r2SCAN with HSE06 band edges predicts that substitutional oxygen on the phosphorus site in BeP2 [No. 15] (Wyckoff position 8f (0.17, 0.06, 0.92), at the chemical potential limit most favorable to the defect) (remark: further charges may be stable) has an E_f(q = +1, E_F = E_VBM) of 4.17 eV and an E_f(q = -1, E_F = E_VBM) of 4.41 eV.
DD-RSH-CAM gives a rubidium monovacancy in ABW-type RbAlSiO4 (remark: further charges may be stable) an acceptor ionization energy (0/−) of 2.45 eV and an E_CBM - E(0/−) of 6.74 eV.
r²SCAN predicts that a (100)-oriented surface of Ca2MnPt3Ge4 [No. 115] (CaMnPtGe2-terminated, with CaPt2Ge2 beneath) has a workfunction of 3.99 eV.
r2SCAN+rVV10 with HSE06 band edges gives substitutional dysprosium on the cadmium site in MgCd7Te8 [No. 216] (4b position, fractional coordinates 0.5, 0.5, 0.5, optimal growth conditions for forming the defect) an E_f(q = +1, E_F = E_VBM) of -0.02 eV and an E_f(q = 0, E_F = E_VBM) of 1.72 eV.
r²SCAN predicts that a (110)-oriented surface of Cu2GeSe3 [No. 9] (Se-terminated, with Cu and Se beneath) has a workfunction of 5.46 eV.
r²SCAN predicts that umangite (Cu3Se2) has a magnetization M of 0.11 Bohr magnetons per atom.
r2SCAN+U predicts that Sr2Ti6O13 [No. 12] has a heat of formation of -3.33 eV atom⁻¹.
PBE0 gives substitutional scandium on the aluminum site complexed with substitutional carbon on the nitrogen site in AlN (remark: C_N–Sc_Al(+4) may not be converged; C_N(+4) may not be converged) a pairing energy for (C_N-Sc_Al)^{4+} from C_N^{4+} + Sc_Al^{0} (positive if bound) of 0.68 eV.
r²SCAN predicts that a neutral Ba vacancy in Ba4La2Cu6O13 [Fmmm] (Ba-rich) has an E_form of 7.63 eV.
r2SCAN+U predicts that cavoite (CaV3O7) has a magnetization M of 0.00 Bohr magnetons per atom.
r2SCAN with HSE06 band edges predicts that substitutional chlorine on the sulfur site in SrMg2S3 [No. 164] (1b position, fractional coordinates 0, 0, 0.5, optimal growth conditions for forming the defect) has a formation energy with the Fermi level at midgap of -0.54 eV.
r²SCAN gives a (001)-oriented surface of SrMg2Pt [No. 63] (Mg-terminated, with SrPt beneath) a workfunction of 3.24 eV.